Computed values

At the DFT (r2SCAN) level, monoclinic Ta<sub>2</sub>Cu<sub>3</sub>Ga (P2/m, no. 10) shows a cell volume per atom of 14.4 Å3/atom.
At the SevenNet-l3i5 (machine-learned potential) level, orthorhombic CoPt<sub>2</sub> (Cmcm, no. 63) shows a cell volume per atom of 14.3 Å3/atom.
According to DFT (r2SCAN), monoclinic Ca<sub>3</sub>Hf<sub>2</sub>TaN<sub>6</sub> (C2/m, no. 12) has a cell volume per atom of 12.6 Å3/atom.
At the DFT (r2SCAN) level, tetragonal NiZnAs (P4/nmm, no. 129) shows a cell volume per atom of 14.3 Å3/atom.
According to DFT (r2SCAN), orthorhombic Fe<sub>3</sub>Ir (Pmmn, no. 59) (remark: doubtful: it relaxed to a cell whose proportions differ from the given one's by over 8%) has a cell volume per atom of 13.0 Å3/atom.
According to PET-MAD-S 1.6 (machine-learned potential), monoclinic WP<sub>4</sub> (C2/c, no. 15) has a cell volume per atom of 16.3 Å3/atom.
According to rVV10, orthorhombic VS<sub>2</sub> (Cmcm, no. 63) has a cell volume per atom of 17.6 Å3/atom.
According to DFT (r2SCAN), rhombohedral Al<sub>5</sub>GaAsP<sub>5</sub> (R3, no. 146) has a cell volume per atom of 20.8 Å3/atom.
According to DFT (r2SCAN), Ba4PBr5 (Immm) has a cell volume per atom of 39.9 Å3/atom.
At the DFT (r2SCAN) level, hexagonal CoMg<sub>7</sub>Zn (P-6, no. 174) shows a cell volume per atom of 19.2 Å3/atom.
According to DFT-PBEsol, BaMgS2 (Pnma) has a cell volume per atom of 25.3 Å3/atom.
At the Stillinger-Weber (force field) level, monoclinic Cd<sub>2</sub>HgTe<sub>3</sub> (Cc, no. 9) shows a cell volume per atom of 33.9 Å3/atom.
According to DFT (r2SCAN), Mg4AgCu (I422) has a cell volume per atom of 19.1 Å3/atom.
According to r²SCAN+rVV10, rhombohedral ZnInAsTe (R3m, no. 160) has a cell volume per atom of 28.2 Å3/atom.
According to r²SCAN+rVV10, tetragonal Na<sub>4</sub>PtO<sub>4</sub> (I4/m, no. 87) has a cell volume per atom of 12.8 Å3/atom.
According to PET-OMat-S (machine-learned potential), Fe3Co2Ni2 (R3m) has a cell volume per atom of 11.2 Å3/atom.
According to PET-MAD-S 1.6+D3(BJ) (machine-learned potential), rhombohedral ordered Cd<sub>0.75</sub>Hg<sub>0.25</sub>S<sub>0.5</sub>Se<sub>0.5</sub> (R3m, no. 160) has a cell volume per atom of 26.8 Å3/atom.
At the PET-MAD-S 1.6 (machine-learned potential) level, Ba2CaF6 (Immm) shows a cell volume per atom of 17.5 Å3/atom.
According to PET-OMAD-S (machine-learned potential), tetragonal K<sub>2</sub>SrCdBi<sub>2</sub> (P-4m2, no. 115) has a cell volume per atom of 37.3 Å3/atom.
At the DFT (r2SCAN) level, rhombohedral Ca<sub>3</sub>Cu<sub>7</sub>Zn<sub>2</sub> (R-3m, no. 166) shows a cell volume per atom of 16.3 Å3/atom.
At the r²SCAN+D3(BJ) level, orthorhombic Hg<sub>3</sub>STe<sub>2</sub> (Cmc2<sub>1</sub>, no. 36) shows a cell volume per atom of 31.5 Å3/atom.
At the MACE-MPA-0+D3(BJ) (machine-learned potential) level, orthorhombic BeZnTe<sub>2</sub> (Pna2<sub>1</sub>, no. 33) shows a cell volume per atom of 25.3 Å3/atom.
At the PET-MAD-S 1.6 (machine-learned potential) level, tetragonal RaAgPoF (P4/nmm, no. 129) shows a cell volume per atom of 28.6 Å3/atom.
At the r²SCAN+D3(BJ) level, rhombohedral BiSbTe<sub>3</sub> (R3m, no. 160) shows a cell volume per atom of 33.8 Å3/atom.